gas-phase dissociation InMe(dmp) → In(dmp) + CH3, dmp: 3-dimethylaminopropyl / r2SCAN-D4//ωB97X-D3(BJ) (remark: not checked against measurements) / 0 K bond dissociation energy 1.21 eV